Crystal & Case & Theory & Remark & Result \\
\hline
the aqueous reaction HOOCCOOH + Zn(OH)(OSn(OH)3)(H2O)2 → Sn(OH)3(OC(O)(C(O)(OH))) + Zn(OH)2(H2O)2 & undissociated molecules at 1 mol/L in pure water, no explicit solvent & DLPNO-CCSD(T)/CBS//B3LYP-D4 plus ωB97M-V/SMD solvation & checked against only a few measurements & reaction Gibbs energy Δ$_r$G at 25 °C -1.9 kJ mol⁻¹ \\
the aqueous reaction HCl + Te(GeH3)(GeH2OH) → TeH(GeH3) + GeH2Cl(OH) & undissociated molecules at 1 mol/L in pure water, no explicit solvent & PBE0-D3(BJ)/SMD//B3LYP-D4 & checked against only a few measurements & reaction Gibbs energy Δ$_r$G at 25 °C -15.8 kJ mol⁻¹ \\
solution-phase reaction CH$_3$C(O)OOH + GeH(OH)(GeH$_3$)$_2$ → CH$_3$COOH + GeH(OH)(GeH$_3$)(OGeH$_3$) (solvent: water) & undissociated molecules at 1 mol/L in pure water, no explicit solvent & LC-ωPBE-D3(BJ)/SMD//B3LYP-D4 & checked against only a few measurements & reaction Gibbs energy Δ$_r$G at 25 °C -370.7 kJ mol⁻¹ \\
solution-phase reaction SiF(NHSiH$_3$)$_3$ + H$_2$O$_2$ → SiH$_3$(NH$_2$) + SiF(OOH)(NHSiH$_3$)$_2$ (solvent: water) & undissociated molecules at 1 mol/L in pure water, no explicit solvent & ωB97M-V/C-PCM//B3LYP-D4 & checked against only a few measurements & reaction Gibbs energy Δ$_r$G at 25 °C -14.1 kJ mol⁻¹ \\
solution-phase reaction H$_2$O + GeH(GeH$_3$)$_2$(SiH$_3$) → H$_2$ + Ge(OH)(GeH$_3$)$_2$(SiH$_3$) (solvent: water) & undissociated molecules at 1 mol/L in pure water, no explicit solvent & ωB97M-V/SMD//B3LYP-D4 & checked against only a few measurements & reaction Gibbs energy Δ$_r$G at 25 °C 11.6 kJ mol⁻¹; ΔE$_{rxn}$ (electronic) 25.7 kJ mol⁻¹ \\
aqueous reaction CH3C(O)OOH + H14OSi9 (SMILES O[Si]12[SiH2][SiH]3[SiH2][SiH]([SiH2][SiH]1[SiH2]3)[SiH2]2) → CH3COOH + H14O2Si9 (SMILES O[Si]12O[SiH2][SiH]3[SiH2][SiH]([SiH2][SiH]1[SiH2]3)[SiH2]2) & undissociated molecules at 1 mol/L in pure water, no explicit solvent & PBE0-D3(BJ)/SMD//B3LYP-D4 & checked against only a few measurements & reaction Gibbs energy Δ$_r$G at 25 °C -482.7 kJ mol⁻¹ \\
the aqueous reaction S(O)2(OH)(OOH) + Si(OH)3(CH2SiH3) → H2SO4 + Si(OH)3(OCH2SiH3) & undissociated molecules at 1 mol/L in pure water, no explicit solvent & ωB97M-V/C-PCM//B3LYP-D4 & checked against only a few measurements & reaction Gibbs energy Δ$_r$G at 25 °C -330.0 kJ mol⁻¹ \\
solution-phase reaction H$_3$PO$_4$ + GeCl$_3$(OGeH$_3$) → P(O)(OH)$_2$(OGeCl$_3$) + GeH$_3$(OH) (solvent: water) & undissociated molecules at 1 mol/L in pure water, no explicit solvent & PBE0-D3(BJ)/SMD//B3LYP-D4 & checked against only a few measurements & reaction Gibbs energy Δ$_r$G at 25 °C 23.9 kJ mol⁻¹ \\
solution-phase reaction H$_2$O$_2$ + SiH$_2$(OH)(SiH$_3$) → H$_2$O + SiH$_2$(OH)(OSiH$_3$) (solvent: water) & undissociated molecules at 1 mol/L in pure water, no explicit solvent & r2SCAN-D4/SMD//B3LYP-D4 & checked against only a few measurements & reaction Gibbs energy Δ$_r$G at 25 °C -525.4 kJ mol⁻¹ \\
solution-phase reaction HF + GeH$_3$(GeH$_3$) → GeH$_2$F(GeH$_3$) + H$_2$ (solvent: water) & undissociated molecules at 1 mol/L in pure water, no explicit solvent & ωB97M-V/SMD//B3LYP-D4 & checked against only a few measurements; the continuum hydrates HF too weakly & reaction Gibbs energy Δ$_r$G at 25 °C -30.1 kJ mol⁻¹; ΔE$_{rxn}$ (electronic) -24.3 kJ mol⁻¹ \\
aqueous transformation of the reactants HCl and Al(OH)$_2$(OAlF$_2$(H$_2$O))(H$_2$O) into the products AlF$_2$Cl(H$_2$O) and Al(OH)$_3$(H$_2$O) & undissociated molecules at 1 mol/L in pure water, no explicit solvent & PBE0-D3(BJ)/SMD//B3LYP-D4 & checked against only a few measurements & reaction Gibbs energy Δ$_r$G at 25 °C 8.2 kJ mol⁻¹ \\
solution-phase reaction HF + SiH$_2$(OH)(AsH$_2$) → SiH$_2$F(OH) + AsH$_3$ (solvent: water) & undissociated molecules at 1 mol/L in pure water, no explicit solvent & ωB97M-V/SMD//B3LYP-D4 & checked against only a few measurements; the continuum hydrates HF too weakly & reaction Gibbs energy Δ$_r$G at 25 °C -116.6 kJ mol⁻¹; ΔE$_{rxn}$ (electronic) -109.4 kJ mol⁻¹ \\
the aqueous reaction H2O + SiH2(GeH3)2 → SiH2(OH)(GeH3) + GeH4 & undissociated molecules at 1 mol/L in pure water, no explicit solvent & PBE0-D3(BJ)/SMD//B3LYP-D4 & checked against only a few measurements & reaction Gibbs energy Δ$_r$G at 25 °C -43.1 kJ mol⁻¹ \\
solution-phase reaction H$_2$O + SiF(OH)(SiH$_3$)$_2$ → SiF(OH)$_2$(SiH$_3$) + SiH$_4$ (solvent: water) & undissociated molecules at 1 mol/L in pure water, no explicit solvent & DLPNO-CCSD(T)/CBS//B3LYP-D4 plus ωB97M-V/SMD solvation & checked against only a few measurements & reaction Gibbs energy Δ$_r$G at 25 °C -125.1 kJ mol⁻¹ \\
solution-phase reaction H$_2$O$_2$ + GeH$_2$(OH)(GeH$_3$) → H$_2$O + GeH$_2$(OOH)(GeH$_3$) (solvent: water) & undissociated molecules at 1 mol/L in pure water, no explicit solvent & PBE0-D3(BJ)/SMD//B3LYP-D4 & checked against only a few measurements & reaction Gibbs energy Δ$_r$G at 25 °C 7.5 kJ mol⁻¹ \\
aqueous reaction HF + H14Si9 (SMILES [SiH2]1[SiH]2[SiH2][SiH]3[SiH2][SiH]1[SiH2][SiH]3[SiH2]2) → H15FSi9 (SMILES F[SiH]1[SiH2][SiH]2[SiH2][SiH2][SiH2][SiH]([SiH2]1)[SiH2]2) & undissociated molecules at 1 mol/L in pure water, no explicit solvent & DLPNO-CCSD(T)/CBS//B3LYP-D4 plus ωB97M-V/SMD solvation & checked against only a few measurements; the continuum hydrates HF too weakly & reaction Gibbs energy Δ$_r$G at 25 °C -62.5 kJ mol⁻¹ \\
the aqueous reaction Si(CH3)3(OSi(OH)3) + HCl → SiCl(CH3)3 + Si(OH)4 & undissociated molecules at 1 mol/L in pure water, no explicit solvent & LC-ωPBE-D3(BJ)/SMD//B3LYP-D4 & checked against only a few measurements & reaction Gibbs energy Δ$_r$G at 25 °C -7.9 kJ mol⁻¹ \\
solution-phase reaction S(O)$_2$(OH)(OOH) + SiH(SiH$_3$)$_3$ → H$_2$SO$_4$ + Si(OH)(SiH$_3$)$_3$ (solvent: water) & undissociated molecules at 1 mol/L in pure water, no explicit solvent & PBE0-D3(BJ)/SMD//B3LYP-D4 & checked against only a few measurements & reaction Gibbs energy Δ$_r$G at 25 °C -407.8 kJ mol⁻¹ \\
the aqueous reaction S(O)2(OH)(OOH) + GeH2(SiH3)2 → H2SO4 + GeH2(SiH3)(OSiH3) & undissociated molecules at 1 mol/L in pure water, no explicit solvent & DLPNO-CCSD(T)/CBS//B3LYP-D4 plus ωB97M-V/SMD solvation & checked against only a few measurements & reaction Gibbs energy Δ$_r$G at 25 °C -444.2 kJ mol⁻¹ \\
the aqueous reaction H2O + [BF2(OH)2]⁻ → HF + [BF(OH)3]⁻ & undissociated molecules at 1 mol/L in pure water, no explicit solvent & ωB97M-V/SMD//B3LYP-D4 & ωB97M-V favors borates' fluorination far too much, to judge by measurements; the continuum hydrates HF too weakly & reaction Gibbs energy Δ$_r$G at 25 °C 54.4 kJ mol⁻¹; ΔE$_{rxn}$ (electronic) 61.6 kJ mol⁻¹ \\
solution-phase reaction CH$_3$C(O)OOH + GeH$_2$F(GeH$_3$) → CH$_3$COOH + GeH$_2$F(OGeH$_3$) (solvent: water) & undissociated molecules at 1 mol/L in pure water, no explicit solvent & LC-ωPBE-D3(BJ)/SMD//B3LYP-D4 & checked against only a few measurements & reaction Gibbs energy Δ$_r$G at 25 °C -369.9 kJ mol⁻¹ \\
transformation of H$_3$PO$_4$ + SiH(OH)$_2$(OSiH$_3$) into P(O)(OH)$_2$(OSiH(OH)$_2$) + SiH$_3$(OH) with H2O as the solvent & undissociated molecules at 1 mol/L in pure water, no explicit solvent & PBE0-D3(BJ)/SMD//B3LYP-D4 & checked against only a few measurements & reaction Gibbs energy Δ$_r$G at 25 °C 11.8 kJ mol⁻¹ \\
solution-phase reaction Si(OH)$_2$(CH$_3$)(OSiH$_3$) + HF → SiF(OH)$_2$(CH$_3$) + SiH$_3$(OH) (solvent: water) & undissociated molecules at 1 mol/L in pure water, no explicit solvent & ωB97M-V/SMD//B3LYP-D4 & checked against only a few measurements; the continuum hydrates HF too weakly & reaction Gibbs energy Δ$_r$G at 25 °C -34.7 kJ mol⁻¹; ΔE$_{rxn}$ (electronic) -27.6 kJ mol⁻¹ \\
solution-phase reaction HF + GeH$_2$F(SiH$_3$) → GeHF$_2$(SiH$_3$) + H$_2$ (solvent: water) & undissociated molecules at 1 mol/L in pure water, no explicit solvent & LC-ωPBE-D3(BJ)/SMD//B3LYP-D4 & checked against only a few measurements; the continuum hydrates HF too weakly & reaction Gibbs energy Δ$_r$G at 25 °C -39.1 kJ mol⁻¹ \\
solution-phase reaction SiF$_2$(SiH$_3$)$_2$ + HOCl → HCl + SiF$_2$(SiH$_3$)(OSiH$_3$) (solvent: water) & undissociated molecules at 1 mol/L in pure water, no explicit solvent & PBE0-D3(BJ)/SMD//B3LYP-D4 & checked against only a few measurements & reaction Gibbs energy Δ$_r$G at 25 °C -440.1 kJ mol⁻¹ \\
aqueous reaction H7F2N3Si3 (SMILES F[Si]1(F)N[SiH2]N[SiH2]N1) + H2O → SiF2(OH)(NHSiH2NHSiH2NH2) & undissociated molecules at 1 mol/L in pure water, no explicit solvent & DLPNO-CCSD(T)/CBS//B3LYP-D4 plus ωB97M-V/SMD solvation & checked against only a few measurements & reaction Gibbs energy Δ$_r$G at 25 °C -24.8 kJ mol⁻¹ \\
solution-phase reaction Si(CH$_3$)(OSiH$_3$)$_3$ + HF → SiF(CH$_3$)(OSiH$_3$)$_2$ + SiH$_3$(OH) (solvent: water) & undissociated molecules at 1 mol/L in pure water, no explicit solvent & DLPNO-CCSD(T)/CBS//B3LYP-D4 plus ωB97M-V/SMD solvation & checked against only a few measurements; the continuum hydrates HF too weakly & reaction Gibbs energy Δ$_r$G at 25 °C -29.7 kJ mol⁻¹ \\
solution-phase reaction HOCl + SiH(SiH$_3$)$_3$ → HCl + SiH(SiH$_3$)$_2$(OSiH$_3$) (solvent: water) & undissociated molecules at 1 mol/L in pure water, no explicit solvent & DLPNO-CCSD(T)/CBS//B3LYP-D4 plus ωB97M-V/SMD solvation & checked against only a few measurements & reaction Gibbs energy Δ$_r$G at 25 °C -395.2 kJ mol⁻¹ \\
formation of GeF(OH)$_3$ and Ge(OH)$_4$ from HF and Ge(OH)$_3$(OGe(OH)$_3$) in an aqueous medium & undissociated molecules at 1 mol/L in pure water, no explicit solvent & ωB97M-V/SMD//B3LYP-D4 & checked against only a few measurements; the continuum hydrates HF too weakly & reaction Gibbs energy Δ$_r$G at 25 °C -29.3 kJ mol⁻¹; ΔE$_{rxn}$ (electronic) -16.0 kJ mol⁻¹ \\
the aqueous reaction H3PO4 + Si(OH)3(OSiF3) → SiF3(OP(O)(OH)2) + Si(OH)4 & undissociated molecules at 1 mol/L in pure water, no explicit solvent & ωB97M-V/SMD//B3LYP-D4 & checked against only a few measurements & reaction Gibbs energy Δ$_r$G at 25 °C 23.7 kJ mol⁻¹; ΔE$_{rxn}$ (electronic) 24.8 kJ mol⁻¹ \\
aq. reaction yielding SiH$_3$(NH$_2$) + Si(OH)(NH$_2$)$_2$(OP(O)(OH)$_2$) from Si(OH)(NH$_2$)$_2$(NHSiH$_3$) + H$_3$PO$_4$ & undissociated molecules at 1 mol/L in pure water, no explicit solvent & DLPNO-CCSD(T)/CBS//B3LYP-D4 plus ωB97M-V/SMD solvation & checked against only a few measurements & reaction Gibbs energy Δ$_r$G at 25 °C -62.4 kJ mol⁻¹ \\
solution-phase reaction H$_2$O$_2$ + Si(OH)$_2$(SiH$_3$)$_2$ → Si(OH)$_2$(OOH)(SiH$_3$) + SiH$_4$ (solvent: water) & undissociated molecules at 1 mol/L in pure water, no explicit solvent & DLPNO-CCSD(T)/CBS//B3LYP-D4 plus ωB97M-V/SMD solvation & checked against only a few measurements & reaction Gibbs energy Δ$_r$G at 25 °C -101.2 kJ mol⁻¹ \\